Simulation summary

- the reaction Ru(acac)3* → Ru(CH3C(O)CHC(CH2)O)(acac)2* + H* on Al/Ru-terminated RuAl(110), acac: acetylacetonate: harmonic transition-state theory on optB88-vdW//rev-vdW-DF2 (remark: the same calculation in rev-vdW-DF2 missed its lab check on barriers; the barrier may be far too high, as the path may not begin at the reactant's lowest pose) base-10 logarithm of the forward reaction rate constant in s⁻¹ at 200 °C 8.8, base-10 logarithm of the forward reaction rate constant in s⁻¹ at 300 °C 9.4, base-10 logarithm of the forward reaction rate constant in s⁻¹ at 400 °C 9.8, log10(k_rev/s⁻¹) at 300 °C, per site at unit coverages 5.4, log10 of the reactive sticking probability at 300 °C 0.0
- reaction Ni(tmeda)Cl2* → Ni(CH3N(CH2)CH2CH2N(CH3)CH3)Cl2* + H* on Al/Ni-terminated NiAl(110) precovered with 7.3 CH3 per nm², 1.64 nm² cell, tmeda: tetramethylethylenediamine: harmonic transition-state theory on rev-vdW-DF2 (remark: this method missed its lab check on clean surfaces' barriers; may be too fast, as any rise to the separated fragments isn't counted; further bonds break past the saddle) base-10 logarithm of the forward reaction rate constant in s⁻¹ at 200 °C 0.9, base-10 logarithm of the forward reaction rate constant in s⁻¹ at 300 °C 3.0, base-10 logarithm of the forward reaction rate constant in s⁻¹ at 400 °C 4.6
- reaction Ir(MeCp)(chd)* → Ir(cyclo[CH2CHCHCHCHCH])(MeCp)* + H* on Ir(211) precovered with 5.5 H per nm², 1.82 nm² cell, chd: 1,3-cyclohexadiene: harmonic transition-state theory on RPBE//rev-vdW-DF2 (remark: an adsorbate's ring lies on the surface, and has nearly left its metal; may be too fast, as any rise to the separated fragments isn't counted) base-10 logarithm of the forward reaction rate constant in s⁻¹ at 200 °C 7.0, base-10 logarithm of the forward reaction rate constant in s⁻¹ at 300 °C 8.1, base-10 logarithm of the forward reaction rate constant in s⁻¹ at 400 °C 8.8
- the reaction SiH3Cl* → SiH3* + Cl* on Ru/Si-terminated CsCl-type RuSi(110) precovered with 3.1 PF3 per nm², 0.97 nm² cell: harmonic transition-state theory on r²SCAN+rVV10//rev-vdW-DF2 (remark: the same calculation in rev-vdW-DF2 missed its lab check on clean surfaces' barriers; it may split as it lands; the barrier may be too high, as the path starts above the reactants' lowest state) base-10 logarithm of the forward reaction rate constant in s⁻¹ at 200 °C 3.5, base-10 logarithm of the forward reaction rate constant in s⁻¹ at 300 °C 5.1, base-10 logarithm of the forward reaction rate constant in s⁻¹ at 400 °C 6.2
- CH₃CH₂I* → CH₂CH₂I* + H* step on rhodium(111) carrying 2.5 preadsorbed N,N'-dimethylacetamidinate (Me-amd) ligands per nm², 1.57 nm² cell, Me-amd: N,N'-dimethylacetamidinate: harmonic transition-state theory on r²SCAN+rVV10//rev-vdW-DF2 (remark: the same calculation in rev-vdW-DF2 missed its lab check on clean surfaces' barriers; the slab's lower magnetic state isn't used; may be too fast, as any rise to the separated fragments isn't counted; a reactant or product has no intact minimum) base-10 logarithm of the forward reaction rate constant in s⁻¹ at 200 °C 3.2, base-10 logarithm of the forward reaction rate constant in s⁻¹ at 300 °C 4.8, base-10 logarithm of the forward reaction rate constant in s⁻¹ at 400 °C 6.0, log10 of the probability of reaction per impinging gas molecule at 300 °C, provided the layer does not block it -0.8
- COH* → OH* + C* over the Si-terminated HfSi(210) surface, axes b < c < a: harmonic transition-state theory on r²SCAN+rVV10//rev-vdW-DF2 (remark: the same calculation in rev-vdW-DF2 missed its lab check on barriers) base-10 logarithm of the forward reaction rate constant in s⁻¹ at 200 °C 6.2, base-10 logarithm of the forward reaction rate constant in s⁻¹ at 300 °C 7.5, base-10 logarithm of the forward reaction rate constant in s⁻¹ at 400 °C 8.4
- transfer of one hydrogen atom from H₂O* to the surface, leaving OH*, on Ru(10-15) initially covered with 1.8 Cp rings/nm², 1.69 nm² surface supercell: harmonic transition-state theory on r²SCAN+rVV10//rev-vdW-DF2 (remark: the same calculation in rev-vdW-DF2 missed its lab check on clean surfaces' barriers) base-10 logarithm of the forward reaction rate constant in s⁻¹ at 200 °C 7.1, base-10 logarithm of the forward reaction rate constant in s⁻¹ at 300 °C 8.0, base-10 logarithm of the forward reaction rate constant in s⁻¹ at 400 °C 8.7, log10(k_rev/s⁻¹) at 300 °C, per site at unit coverages -2.8
- CH₃CH(CH₂)NCCH₃* → CH₃C(CH₂)NCCH₃* + H* on Co/Si-terminated CoSi₂(110): harmonic transition-state theory on r²SCAN+rVV10//rev-vdW-DF2 (remark: the same calculation in rev-vdW-DF2 missed its lab check on barriers) base-10 logarithm of the forward reaction rate constant in s⁻¹ at 200 °C 3.9, base-10 logarithm of the forward reaction rate constant in s⁻¹ at 300 °C 5.4, base-10 logarithm of the forward reaction rate constant in s⁻¹ at 400 °C 6.5
- fragmentation of adsorbed MoO₂Br₂ into adsorbed MoO₂Br and one bromine adatom on the Si-terminated (112) face of tetragonal MoSi₂ with silicon predeposited at an areal density of 16.9 atoms/nm², 1.24 nm² surface supercell: harmonic transition-state theory on RPBE//rev-vdW-DF2 (remark: the surface itself rearranges; the layer rearranges into a lower form than its reference; the layer has a lower arrangement that the search missed; counts from the reactant's rearranged layer; the top may be too high, as its layer is in a higher form than the reactant's; may be too fast, as any rise to the separated fragments isn't counted) base-10 logarithm of the forward reaction rate constant in s⁻¹ at 200 °C 13.0, base-10 logarithm of the forward reaction rate constant in s⁻¹ at 300 °C 13.0, base-10 logarithm of the forward reaction rate constant in s⁻¹ at 400 °C 12.9
- formation of a CH₃C(CH₂)(CH₃)N ligand from surface-bound Mo((CH₃)₃CN)2(N(CH₃)₂)2 with loss of H*, giving Mo(CH₃C(CH₂)(CH₃)N)((CH₃)₃CN)(N(CH₃)₂)2* on Mo(321) with a 16.2 B/nm² precoverage, 1.67 nm² surface supercell: harmonic transition-state theory on rev-vdW-DF2 (remark: this method missed its lab check on clean surfaces' barriers; an adsorbed state may be short-lived; the barrier may be far too high, as the path may not begin at the reactant's lowest pose; may be too fast, as any rise to the separated fragments isn't counted) base-10 logarithm of the forward reaction rate constant in s⁻¹ at 200 °C 1.0, base-10 logarithm of the forward reaction rate constant in s⁻¹ at 300 °C 3.1, base-10 logarithm of the forward reaction rate constant in s⁻¹ at 400 °C 4.6
- the reaction Al(C2H5)3I* → Al(C2H5)2I* + C2H5* on Al-terminated D023-ZrAl3(110): harmonic transition-state theory on optB88-vdW//rev-vdW-DF2 (remark: the same calculation in rev-vdW-DF2 missed its lab check on barriers; an earlier saddle may be higher; a reactant or product has no intact minimum) base-10 logarithm of the forward reaction rate constant in s⁻¹ at 200 °C 7.4, base-10 logarithm of the forward reaction rate constant in s⁻¹ at 300 °C 8.2, base-10 logarithm of the forward reaction rate constant in s⁻¹ at 400 °C 8.8
- reaction Cu(P(CH3)3)(acac)* → Cu(acac)* + P(CH3)3* on Al-terminated θ-CuAl2(001) precovered with 16.4 H per nm², 1.83 nm² cell, acac: acetylacetonate: harmonic transition-state theory on rev-vdW-DF2 (remark: this method missed its lab check on clean surfaces' barriers; the surface itself rearranges; a bond is so stretched that an adsorbate may be little more than its pieces; the layer rearranges into a higher form than its reference, and a lower one may exist; an adsorbed state may be short-lived; it may split as it lands; the saddle has no imaginary mode on a rigid slab; may include a further rebuilding of the surface; may be too fast, as any rise to the separated fragments isn't counted) base-10 logarithm of the forward reaction rate constant in s⁻¹ at 200 °C 2.9, base-10 logarithm of the forward reaction rate constant in s⁻¹ at 300 °C 4.5, base-10 logarithm of the forward reaction rate constant in s⁻¹ at 400 °C 5.6
- the reaction CHCHNH* → CHCHN* + H* on Al-terminated Ni2Al3(10-11): harmonic transition-state theory on optB88-vdW//rev-vdW-DF2 (remark: the same calculation in rev-vdW-DF2 missed its lab check on barriers) base-10 logarithm of the forward reaction rate constant in s⁻¹ at 200 °C -2.9, base-10 logarithm of the forward reaction rate constant in s⁻¹ at 300 °C -0.1, base-10 logarithm of the forward reaction rate constant in s⁻¹ at 400 °C 1.9, log10(k_rev/s⁻¹) at 300 °C, per site at unit coverages -1.3
- the reaction Ti(CH3)Cl3* → Ti(CH2)Cl3* + H* on Si-terminated C54-TiSi2(111) precovered with 3.7 N(CH3)2 per nm², 1.36 nm² cell: harmonic transition-state theory on rev-vdW-DF2 (remark: this method missed its lab check on clean surfaces' barriers; the barrier may be far too high, as the path may not begin at the reactant's lowest pose; may be too fast, as any rise to the separated fragments isn't counted) base-10 logarithm of the forward reaction rate constant in s⁻¹ at 200 °C -2.3, base-10 logarithm of the forward reaction rate constant in s⁻¹ at 300 °C 0.0, base-10 logarithm of the forward reaction rate constant in s⁻¹ at 400 °C 1.6, log10 of the probability of reaction per impinging gas molecule at 300 °C, provided the layer does not block it -11.6